| crystal | space group | system | method | result |
|---|---|---|---|---|
| MgSnSi2O6 | - | neutral Mg antisite on the Si site in a sheet, 30-atom supercell, elemental reference states | SevenNet-0 (machine-learned potential) | E_form 3.55 eV |
| Co3Ag2Al (100) | C2/m | 16.2 Å thick film | r2SCAN meta-GGA | largest local magnetic moment (spin contribution) 1.930 μ_B |
| Y3NiGa3Sn2 (10-10) | P-62m | 12.4 Å thick film | DFT (PBEsol) | computed VBM–CBM gap 0.00 eV |
| alpha-NiMoO4 | C2/m | Be substitutional on Ni (site 1 of 2), substituted fraction x = 1/4 | PBEsol+DMFT | maximum long-time d-shell magnetic moment in the paramagnetic phase 1.831 μ_B; largest unscreened (instantaneous) d-shell local moment 1.886 μ_B |
| PbCd2Se3 | C2/c | neutral Se vacancy (site 2 of 2), 36-atom cell | HSE06 hybrid DFT | computed largest gap near E_F 0.564 eV; computed HOMO-LUMO energy gap ΔE_HL 0.000 eV |
| D022 NbAl3 | I4/mmm | As substituting for Al (site 1 of 2), 1 in 27 | HISS | DOS within ~0.4 eV of E_F 0.157 states/eV per atom |
| Y5TeSe5 | P-1 | - | DFT (PBEsol) | DOS within ~0.4 eV of E_F 0.350 states/eV per atom |
| ZrIBr2 | Cmcm | - | rev-vdW-DF2 | volume 33.0 Å³ per atom |
| CsRbBr2F2 | Cmcm | - | r2SCAN meta-GGA | arithmetic mean of the Voigt and Reuss shear moduli 7.84 GPa; aggregate Young's modulus Y (VRH) 20.93 GPa; ΔH_mix relative to RbBrF (I4/mmm) and CsBrF (I4/mmm) 7.827 meV per atom; ν_H 0.334; aggregate compressional wave velocity V_P 2.813 km/s; S-wave velocity of the polycrystalline material 1.404 km/s |
| BiAs3Se6 (100) | P21/m | 21.9 Å thick film | DFT-LDA | E_vac − E_CBM 5.08 eV |
| Zr4InC2Se | P-6m2 | Sn substitutional on Zr (site 2 of 2), substituted fraction x = 1/16 | HSE06 hybrid DFT | DOS within ~0.4 eV of E_F 0.244 states/eV per atom |
| CaRhBi (010) | Pnma | 7.0 Å thick film | DFT (PBEsol) | vacuum work function 3.71 eV |
| Mg3YSc3 | - | (0001) film, thickness ≈ 13 Å, indices referred to the ordered cell, Zn substituted for the outermost Mg | DFT (PBEsol) | mean nearest-neighbor separation 2.869 angstrom; separation of the outermost nuclei along the surface normal 10.77 angstrom; d_NN between a substituted site and the rest of the film 2.701 angstrom |
| WMoGeSi3 | P4/mmm | - | HSE12 | DOS within ~0.4 eV of E_F 0.060 states/eV per atom |
| In2GaAlO6 | P1 | neutral O vacancy (next to 1 Al and 2 Ga), 30-atom simulation cell | r2SCAN meta-GGA | avg. 1NN radial relaxation around the defect (+ outward, − inward) -0.048 angstrom; maximum atomic displacement in the host lattice 0.261 angstrom |
| TiIr2Al | I4/mmm | Ag substituting for Ir, 1 in 16 | DFT (PBEsol) | ΔE_sub 2.19 eV |